amorphous SiCN:H dielectric whose H atomic fraction is 39% (represented by Si36N22C28H54), reaction Si-N + H2 → Si-H + H-N of one molecule with one Si-N bond, attack on Si (linked to 2 N, 2 C) with N leaving (linked to 1 H, 2 Si, at 121° and 123° to the breaking bond), for one representative linkage of 1.73 Å
functional: PBE0-D3(BJ) on r²SCAN+rVV10 geometries
remark: not checked against measurements; the glass is a bond-switching model
energy of the molecular precursor state relative to the gas-phase molecule plus the empty glass: -0.08 eV

amorphous organosilicate dielectric (SiCOH) averaging 0.67 methyl groups per silicon atom (simulated as Si27C18O45H54), reaction Si-CH3 + HF → Si-F + CH4 of one molecule with one Si-CH3 bond, attack at the Si of one SiO3C1 unit, 1.83 Å bond taken as typical, leaving C attached to 3 H and 1 Si at 110°, 110° and 113° to this bond
functional: rev-vdW-DF2 on r²SCAN+rVV10 geometries
remark: not checked against measurements; the glass is a bond-switching model
energy of the molecular precursor state relative to the gas-phase molecule plus the empty glass: -0.45 eV

amorphous SiC:H with a hydrogen content of 42 at.% (simulation cell Si40C44H60), reaction Si-H + HF → Si-F + H2 of one molecule with one Si-H bond, single representative site, d(Si–H) = 1.49 Å, attacked Si coordination: 2 H + 2 C, leaving H coordination: 1 Si
functional: PBE0-D3(BJ) on r²SCAN+rVV10 geometries
remark: not checked against measurements; the glass is a bond-switching model
energy of the molecular precursor state relative to the gas-phase molecule plus the empty glass: -0.32 eV

a-SiOCN (11 at.% H, Si40O40N18C10H14 supercell), reaction Si-N + HCl → Si-Cl + H-N of one molecule with one Si-N bond, attack on Si bonded to 3 O and 1 N at one representative 1.74 Å bond, leaving N bonded to 1 H and 2 Si, its other bonds at 107° and 139° to the attacked one
functional: rev-vdW-DF2 on r²SCAN+rVV10 geometries
remark: not checked against measurements; the glass is a bond-switching model
energy of the molecular precursor state relative to the gas-phase molecule plus the empty glass: -0.48 eV

amorphous SiO_x network with stoichiometry x = 1.5 (represented by Si44O66), reaction Si-Si + NH3 → Si-NH2 + H-Si of one molecule with one Si-Si bond, at one 2.36 Å bond picked for a low product, with the attacked Si bonded to 2 O and 2 Si, and the leaving Si to 2 O and 2 Si at angles of 97°, 115° and 117° to the bond
functional: r²SCAN+rVV10
remark: not checked against measurements; the glass is a bond-switching model
energy of the molecular precursor state relative to the gas-phase molecule plus the empty glass: -0.69 eV

borophosphosilicate glass with a 3:2:14 molar ratio of boron to phosphorus to silicon (model composition Si28B6P4O75), reaction P-O + H2 → P-H + H-O of one molecule with one P-O bond, for cleavage of an individual 1.58 Å P–O bond chosen for a low-lying transition state, target P bearing 4 O, departing O shared by 1 P and 1 Si, bridging angle 122°
functional: PBE0-D3(BJ) on r²SCAN+rVV10 geometries
remark: not checked against measurements; the glass is a bond-switching model
energy of the molecular precursor state relative to the gas-phase molecule plus the empty glass: -0.07 eV

OSG (SiCOH) with one methyl group per Si atom (modeled as Si22C22O33H66), reaction Si-CH3 + HCl → Si-Cl + CH4 of one molecule with one Si-CH3 bond, attack on Si bonded to 2 O and 2 C, cleaving one 1.85 Å bond to C that carries 3 H and 1 Si, at 110°, 111° and 112° to that bond, site chosen for low product energy
functional: rev-vdW-DF2 on r²SCAN+rVV10 geometries
remark: not checked against measurements; the glass is a bond-switching model
energy of the molecular precursor state relative to the gas-phase molecule plus the empty glass: 0.15 eV

amorphous Si44N62H26 (a model of SiN:H at 20 at.% H concentration), reaction Si-H + H2S → Si-SH + H2 of one molecule with one Si-H bond, single representative site, d(Si–H) = 1.47 Å, attacked Si coordination: 1 H + 3 N, leaving H coordination: 1 Si
functional: r²SCAN+rVV10
remark: not checked against measurements; the glass is a bond-switching model
energy of the molecular precursor state relative to the gas-phase molecule plus the empty glass: 0.33 eV